Crystal; Symmetry; Case; Method; Result
CaCuSF; #129; temperature: 300, bands: hse06, carriers: electrons, doping: 19; AMSET (r2SCAN's bands fitted to HSE06's, without spin-orbit coupling); "S (AMSET, ne = 10¹⁹ cm⁻³, T = 300 K) -159 μV K⁻¹; peak n-type thermoelectric power factor S²σ at 300 K from AMSET 4.2 μW/(cm K²); peak n-type thermoelectric power factor S²σ at 300 K along the most favorable axis, from AMSET 4.8 μW/(cm K²); AMSET n-type PF_best/PF_worst at 300 K and the optimal doping for the best axis 1.6; zT_max (n-type, 300 K, assumed κ_lat) 0.10"
Nb2S9; #2; -; AMSET without the carriers' screening of phonons (r2SCAN's bands fitted to HSE06's, with spin-orbit coupling); "S (AMSET, ne = 10¹⁹ cm⁻³, T = 300 K) -449 μV K⁻¹; 1/τ_POP (electrons, pure crystal, 300 K) 49.3 per ps; fraction of electron scattering due to polar phonons in the pure crystal at 300 K 83 %; σ (AMSET, ne = 10¹⁹ cm⁻³, T = 300 K) 10 S/cm"